Q: What does r2SCAN give for Mg5In in P-62m?
A: The computed bandgap is 0.00 eV.

Q: What does HSE06 give for MoTaN in P4/nmm?
A: The computed bandgap is 0.00 eV.